DFT results

- HfSiO4 (amorphous), one Ar atom: r2SCAN on r2SCAN+rVV10 geometries (remark: not checked against measurements; a learned potential made the glass) insertion energy at the most favorable site (from the gas phase, negative when bound, median across 5 cells) 0.01 eV
- gas-phase abstraction Ti(N(CH3)2)4 + CH3 → Ti(CH3NCH2)(N(CH3)2)3 + CH4: transition-state theory with Eckart tunneling on PBE0-D3(BJ)//ωB97X-D3(BJ) (remark: not checked against measurements) base-10 logarithm of the limiting high-pressure rate constant k∞ in cm³ molecule⁻¹ s⁻¹ at 100 °C -14.5, base-10 logarithm of the limiting high-pressure rate constant k∞ in cm³ molecule⁻¹ s⁻¹ at 200 °C -14.2, base-10 logarithm of the limiting high-pressure rate constant k∞ in cm³ molecule⁻¹ s⁻¹ at 300 °C -13.9, base-10 logarithm of the limiting high-pressure rate constant k∞ in cm³ molecule⁻¹ s⁻¹ at 400 °C -13.7
- L12 YPd3: PBEsol + Boltzmann transport with electron-phonon scattering (remark: the same calculation in r2SCAN missed its lab check on Hall coefficients for a constant mean free path) ordinary RH at 295 K (low-field limit, negative if electron-like) 0.769 ×10⁻¹⁰ m³/C, μ_Hall (T = 295 K, e-ph scattering only) 7.4 cm²/Vs
- gas-phase GaCl3(NH3) fragmenting into GaCl2(NH3) and atomic chlorine: r2SCAN-D4//ωB97X-D3(BJ) (remark: not checked against measurements) 0 K bond dissociation energy 4.42 eV